First-principles data

Q: What does r2SCAN+rVV10 give for one HF molecule in phosphosilicate glass with one P to eight Si (modelled as Si32P4O74) (at one cell's lowest site, centred 2.61 Å from the nearest atom of the undisturbed glass, closest contact H to O 1.53 Å, at rest) (remark: the glass is a bond-switching model)?
A: The Bader charge of the molecule is -0.05 e, the bond length in the molecule is 0.976 Å, the largest displacement of an atom of the glass is 0.20 Å and the strain energy of the glass is 0.10 eV.

Q: What does r2SCAN+rVV10 give for one HCl molecule in glassy SiO2 (at the transition state in the bottleneck of one simulation cell, within a ring of 9 Si and 9 O, centered 2.05 Å from the nearest atom of the unperturbed glass, shortest contact H···O 1.70 Å) (remark: a learned potential made the glass)?
A: The Bader charge of the molecule is 0.00 e, the bond length in the molecule is 1.299 Å, the largest displacement of an atom of the glass is 0.64 Å and the strain energy of the glass is 0.84 eV.

Task: estimate the r2SCAN+rVV10 result for one NH3 molecule in carbon-doped oxide (SiCOH) with two CH3 for every three Si (amorphous Si27C18O45H54 model) (at rest in the lowest-energy site of one cell, centered 2.44 Å from the nearest atom of the pristine glass, shortest H–H contact 2.39 Å) (remark: the glass is a bond-switching model).
Answer: Bader charge of the molecule 0.02 e, longest bond length in the molecule 1.020 Å, largest displacement of an atom of the glass 0.24 Å and strain energy of the glass 0.03 eV

Task: estimate the r2SCAN+rVV10 result for one CO molecule in hydrogenated amorphous silicon carbonitride (SiCN:H) with 21% H (modelled as Si46N32C26H28) (at one cell's bottleneck, in a ring of 9 Si, 4 C and 5 N atoms, centred 1.4 Å from the nearest atom of the undisturbed glass, closest contact O to H 1.93 Å, at the transition state) (remark: the glass is a bond-switching model; for the intact gas, which may also react with the glass).
Answer: Bader charge of the molecule -0.11 e, bond length in the molecule 1.146 Å, largest displacement of an atom of the glass 0.84 Å and strain energy of the glass 0.86 eV